Computed values

AbC AbC-stacked ZrSSe/ZrSe2 heterobilayer with ZrSSe on top, ordered Se-Zr-S from the bottom, sites lettered from the bottom, anions in capitals, strained to a common lattice | HSE06 on r2SCAN+rVV10 geometries (remark: not checked against measurements) | absolute Γ-point VBM position (referenced to the vacuum above) -6.044 eV | layer 1 character of the valence-band maximum (bottom layer = 1) 99 % | layer 2 character of the valence-band maximum (bottom layer = 1) 1 % | M-point conduction-band minimum (CBM) measured from the upper-surface vacuum level -4.980 eV | layer-projected weight of the conduction band minimum (CBM) on layer 1 from the bottom 69 % | layer-projected weight of the conduction band minimum (CBM) on layer 2 from the bottom 31 %
monoclinic HfO2 (P21/c), Ca on Hf's site next to W on Hf's site, charge -2, spin 1, about C1 symmetry, nucleus: Hf with 7 O at 1.97 to 2.30 Å, 3.39 Å from the atom with the most spin | PBEsol on HSE06 geometries | spin density integrated over the atom's Voronoi cell 0.025 electrons
β-Ga2O3 (C2/m), Li on Ga's site next to Si on Ga's site, charge -1, at a 4-fold site of Ga and a 6-fold site of Ga, C1 symmetry, local vibrational mode: the 3rd highest of 4, mainly a stretch of O-Si | HSE06 at r2SCAN's lattice (remark: its lab check passed, but had no case like this) | harmonic wavenumber ν̃ 869 cm^-1
loss of one I atom from adsorbed SiFI3 to the surface, forming SiFI2* and I*, on Si-terminated Mo5Si3(110) | rev-vdW-DF2 | length of the breaking Si-I bond in the transition state 2.84 Å | abs(ν_imag) at the TS, rigid slab 62 cm^-1 | transition-state net Bader charge of the adsorbate -0.25 e | zero-point vibrational energy correction to the forward reaction barrier -0.01 eV
monoclinic ZrO2 (P21/c), Fe on Zr's site, charge -2, spin 2, about C1 symmetry, nucleus: Zr with 7 O at 1.96 to 2.34 Å, 3.87 Å from the atom with the most spin | PBEsol on HSE06 geometries (remark: hardly checked against measurements for such a metal; the isotropic part lacks core polarization) | axial hyperfine parameter b of ⁹¹Zr (defined by A∥ = a + 2b) -0.30 MHz
silver impurity at the (11-24)[1-100] symmetric tilt boundary in hexagonal close-packed ruthenium, substituting for Ru 2.6 Å from the boundary plane, one solute atom per 0.65 nm² | DFT (r2SCAN) (remark: this method missed its lab check) | impurity segregation energy with respect to the substitutional position in bulk Ru (negative = attractive) 0.02 eV
Ge(100)-(2×1) with every dimer capped by one OH and one H, the OH groups aligned on one side of the row, Cl atom (in Cl3Si; bonded to Si; one of 3 alike) of reacted SiHCl3 (split into Cl3HOSi (with OH from the slab, with no bond to the surface) and H (on Ge)), coverage 0.78 per nm² | PBEsol ΔSCF on r2SCAN+rVV10 geometries (remark: not checked against measurements; other products may be lower) | Cl 2p3/2 binding energy minus that of Cl bonded to Si in gaseous SiHCl3 -1.60 eV
HCO adsorbed on Mo(321) precovered with 10.8 F per nm², 1.11 nm² cell | rev-vdW-DF2 (remark: the layer rearranges into a higher form than its reference, and a lower one may exist) | shortest adsorbate-to-substrate C–Mo bond distance 2.13 Å | shortest adsorbate-to-substrate O–Mo bond distance 2.07 Å | C-H bond length of the adsorbed species 1.11 Å | C-O bond length of the adsorbed species 1.38 Å
the gas-phase oxidative addition Rh(EtCp) + H2O → RhH(EtCp)(OH) | ωB97M-V//ωB97X-D3(BJ) (remark: this method missed its lab check on activation energies) | activation enthalpy at 298 K relative to the separated reactants on the triplet surface 52.7 kJ mol⁻¹
dissociation of adsorbed CH2CC into adsorbed CHCC and H on the Si/Ti-terminated Ti5Si3(0001) surface | rev-vdW-DF2 (remark: the program warned about an electronic state) | length of the breaking C-H bond in the transition state 1.71 Å | abs(ν_imag) at the TS, rigid slab 919 cm^-1 | transition-state net Bader charge of the adsorbate -2.62 e | zero-point vibrational energy correction to the forward reaction barrier -0.16 eV
one adsorbed S atom on an Zn(0001) substrate | transition-state theory on RPBE with r2SCAN+rVV10's prefactor (remark: the same calculation in r2SCAN+rVV10 missed its lab check on barriers) | jump rate per path along the easiest diffusion direction at 25 °C 5.1e+07 s⁻¹ | jump rate per path along the easiest diffusion direction at 100 °C 5.4e+08 s⁻¹ | jump rate per path along the easiest diffusion direction at 250 °C 8e+09 s⁻¹ | jump rate per path along the easiest diffusion direction at 400 °C 3.6e+10 s⁻¹
non-crystalline In-Ga oxide of metal composition In:Ga = 1:1, O atom (bonded to 1 In and 2 Ga at 1.78 to 2.14 Å), defect-free, quenched sample 8 | HSE06 on r2SCAN geometries (remark: such values missed their lab check; a learned potential made the glass) | ¹⁷O quadrupole coupling C_Q (eQV_zz/h) 6.16 MHz
gaseous Hf(NMe2)3(OSiH3), name: tris(dimethylamido)(siloxo)hafnium | ωB97X-D3(BJ) | net Hirshfeld charge on the Hf atom 0.75 e | Hirshfeld charge on each NMe2 ligand -0.14 e | Hirshfeld charge on the siloxide ligand -0.32 e
zinc blende gallium arsenide, Pt(i) center, charge +1, spin 1/2, about C1 symmetry, nucleus: As with 4 Ga at 2.45 to 2.46 Å, 3.77 Å from the atom with the most spin | PBEsol on HSE06 geometries | spin density integrated over the atom's Voronoi cell 0.017 electrons
Hf monomer at a close-packed step on Ir(100) | r2SCAN+rVV10 | first-neighbor distance to Ir at the foot of the step 2.59 Å | Bader charge at the foot of the step 1.67 e | magnitude of the Hirshfeld spin moment at the step's foot 0.00 μB
wurtzite indium nitride (P63mc), Ir(In) center | DFT (r2SCAN) | Q_Bader(Ir), q = +3 1.45 e | Q_Bader(Ir), q = +2 1.32 e
C on N's site with added H near the interface of Al2O3 on GaN(0001), 4.1 Å into the GaN from interface 1, the Ga face, (0001), of GaN against Al2O3 | DFT (r2SCAN) (remark: one site in one model; one charge is only metastable; the same calculation in HSE06 missed its lab check) | E(+1/0) − EV, with EV of GaN -0.79 eV
non-crystalline Ga-Zn oxide of metal composition Ga:Zn = 1:5, Zn atom (neighbours O at 1.97, 2.00 and 2.04 Å; H at 1.67 Å; nearest metal Zn at 2.83 Å; 1.67 Å from the defect) at an O vacancy holding one H (charge 0; as H on metal; the missing O was bonded to 1 Ga and 2 Zn; nearest metals Ga at 1.8 Å, Zn at 1.9 Å, Zn at 1.9 Å, Zn at 3.2 Å and Zn at 3.3 Å) | DFT (r2SCAN) (remark: a learned potential made the glass; it may ionize in a larger cell; this form is never the stable one in HSE06) | s-projected atomic spin population (PAW sphere) -0.003 electrons | l = 1 projected spin population in the atom's PAW augmentation sphere 0.001 electrons | d spin density integrated over the atom's PAW sphere 0.011 electrons
monoclinic HfO2(001)/amorphous SiO2 stack, Hf atom (bonded to 6 O at 2.05 to 2.25 Å; 2.2 Å from the defect's centre; 4.1 Å into the monoclinic HfO2 from the interface) at an O vacancy (charge +1; spin moment 1 μB; 5.9 Å into the monoclinic HfO2 from the interface) in a stack | r2SCAN ΔSCF on HSE06 geometries (remark: atoms' shifts narrowly missed their lab check; one small model of the interface; the mean of any spin-split line; includes a move of the unpaired electrons, which photoemission may not show; the frozen core made Hf's shifts 21% too large in test molecules) | Hf 4f binding energy shift with respect to the average peak position within the monoclinic HfO2 without the defect -0.18 eV
CoSi2 deposition on CoSi2(110) (Co/Si termination) by thermal ALD cycles of CoCl2(tmeda)–Si2Cl6–H2, doses: 10 Pa for 2 s then 100 Pa for 10 s then 100 Pa for 10 s, with 5 s purges, tmeda: tetramethylethylenediamine | a mean-field microkinetic model on r2SCAN+rVV10//rev-vdW-DF2 (worse than guessing on published processes) (remark: this model missed its lab check; growth from the precursor alone may be false; the model has no sink for the precursor's carbon, so any that stays limits growth; self-limited growth, off the film's composition, with solid Si3N4 favoured) | net number of Co atoms deposited per unit area per cycle at 200 °C 0.33 atoms/nm² | net number of Si atoms deposited per unit area per cycle at 200 °C 0.33 atoms/nm² | net number of Co atoms deposited per unit area per cycle at 300 °C 2.0 atoms/nm² | net number of Si atoms deposited per unit area per cycle at 300 °C 2.0 atoms/nm²
hydroxylated α-cristobalite SiO2(101) (single silanols, 4.9 OH/nm²), band of the bend of OH bonded to Si (mixed with the Si-O stretch of OH bonded to Si; motion of the slab's own bonds; the lower in wavenumber of 2 such; 3 modes per cell) at the reacting site after the step B-O-H* + HfCl4 → B-O-HfCl3* + HCl (earlier: BCl3 binds at O-H and loses Cl as HCl, then H2O replaces the grafted group's Cl with OH, releasing HCl (twice)), 1.6 nm² cell | DFT-PBEsol (remark: such values missed their lab check in r2SCAN+rVV10; the product may have lower forms) | intensity-weighted average harmonic wavenumber 873 cm^-1
the gas-phase dissociation AsH2(NiPr2)⁺ → AsH(NiPr2) + H⁺ | ωB97M-V//ωB97X-D3(BJ) (remark: not checked against measurements; the ion is at best metastable) | energy change on dissociation at 0 K 8.86 eV
interstitial H in amorphous In-Ga-Zn oxide (In:Ga:Zn = 2:1:2), 161-atom sample no. 6 | r2SCAN + transition-state theory (remark: a learned potential made the glass; the activation energy is too high, to judge by measurements) | Arrhenius Ea of defect diffusivity D, charge +1, 100–400 °C 1.16 eV
alpha-gallium nitride, migration of the Mo interstitial, path: the lowest for long-range travel within one plane, charge +2 | DFT (r2SCAN) (remark: a rival form or path lies close; the supercell may bias an open shell's anisotropy; not checked against measurements) | lowest principal value of the migration dipole tensor, P_saddle − ⟨P_ground⟩ with the ground state averaged over its orientations (positive when it dilates the lattice) 0.7 eV | middle eigenvalue of ΔP = P_saddle − ⟨P_ground state⟩, with ⟨ ⟩ the average over orientations (positive for lattice expansion) 3.1 eV | largest principal value of the saddle-point elastic dipole tensor relative to the orientationally averaged ground-state dipole tensor (positive for lattice expansion) 14.0 eV
zero-bias MIM junction of FE Hf0.5Zr0.5O2(001) (Pca2_1) with Mo(110) on both sides, 8 cation planes thick, ordered alloy, bcc Mo strained to fit the film, abrupt single-domain model, polarization counted from cubic fluorite, with 1/2 N added for each outermost cation at its top interface, at the bottom electrode | PBEsol with a finer k-mesh on r2SCAN+rVV10 geometries (remark: the same calculation in r2SCAN+rVV10 missed its lab check; includes any change in the interface's bonding) | switching-induced shift of the electron injection barrier (P away from minus toward the electrode) -0.03 eV
ruthenium interstitial in amorphous Hf2Si2O5N2, charge 0, mean over cells | DFT (r2SCAN) (remark: a learned potential made the glass) | Q_Bader(Ru) at the saddle point of the migration path 0.19 e | network deformation energy of the glass in the activated state of the diffusion hop 1.81 eV
B4 zinc oxide, nearest-neighbor Na(Zn)–In(Zn) pair, in its lowest form at each charge | DD-r2SCAN (remark: not checked against measurements) | relaxation volume in charge state 0 11.2 Å^3 | dE_f/dε for biaxial strain in the (001) plane, tension positive, q = 0 -154 meV/% | strain sensitivity of the defect formation energy under [100] uniaxial tensile stress, signed minimum over orientations (q = 0) -43 meV/% | highest slope of formation energy vs. tensile strain among defect orientations, uniaxial stress along [100], charge 0 -42 meV/%
non-crystalline In-Zn oxide of metal composition In:Zn = 5:1, O atom (bonded to 4 In; 3.56 Å from the defect) at an O vacancy holding two H (charge +2; as one H on metal and a hydroxyl; the missing O was bonded to 3 In; nearest metals In at 1.9 Å, In at 2.2 Å, In at 2.7 Å, In at 3.1 Å and In at 3.3 Å) | LAK on r2SCAN geometries (remark: such values missed their lab check; a learned potential made the glass) | ¹⁷O quadrupole coupling C_Q (eQV_zz/h) 1.77 MHz
Si3N4 on polar-face Al0.25Ga0.75N, N atom (bonded to 2 Si at 1.73 to 1.74 Å and 1 Ga at 1.88 Å; 0.0 Å from the defect's centre; 1.1 Å into the amorphous Si3N4 from the interface at the metal face (0001) of Al0.25Ga0.75N) at an N dangling bond (backed by two Si and one Ga) (charge -1; 1.1 Å into the amorphous Si3N4 from the interface at the metal face (0001) of Al0.25Ga0.75N) in a stack | r2SCAN ΔSCF on HSE06 geometries (remark: atoms' shifts narrowly missed their lab check; one small model of the interface) | N 1s core-level shift relative to the same atom in the defect-free structure -2.30 eV
1T-hafnium disulfide (P-3m1), Ca(Hf) center | hybrid DFT (HSE06) (remark: a further charge may be stable) | highest stable charge q 0.00 e | minimum stable charge q_min -2 e
aluminum nitride (AlN) (P63mc), wurtzite structure, in compression along [2-1-10], other stresses relaxed | DFT (r2SCAN) (remark: on a k-mesh that may miss the band edges; past the first instability in r2SCAN) | theoretical band gap at 14% compressive strain 3.96 eV
gaseous Ni(O2CH)2, name: bis(formato)nickel | binary-encounter-Bethe (BEB) theory on G0W0 levels//ωB97X-D3(BJ) (remark: not checked against measurements; a ground state's spin is unsure) | maximum total electron-impact ionization cross section 13.0 Å² | electron energy at the ionization cross section maximum 104 eV